Simulation summary

[SevenNet-l3i5 (machine-learned potential)] Ti3Mo13 (Amm2, orthorhombic), vanadium on the Mo site (site 6 of 7), 1 out of 26: ΔE_sub = 0.03 eV
[r2SCAN+rVV10] V2GaC (P63/mmc, hexagonal), Mg on the vanadium site (Mg_{V}), 1 out of 16: ΔE_sub = 1.87 eV